First-principles data

We ran rev-vdW-DF2 on Al(iPr2AMD)(C₂H₅)₂ adsorbed on CoAl(110) with mixed Al–Co termination (iPr-amd: N,N'-diisopropylacetamidinate) (remark: some starts fell apart, so it may be short-lived) and found that its shortest bond from adsorbate Al to surface Co is 2.42 Å, its shortest bond from adsorbate Al to surface Al is 3.06 Å, its shortest bond from adsorbate N to surface Al is 2.05 Å, its shortest bond from adsorbate N to surface Co is 2.04 Å, its longest Al-C bond length within the adsorbate is 2.03 Å and its longest C-C bond length within the adsorbate is 1.54 Å.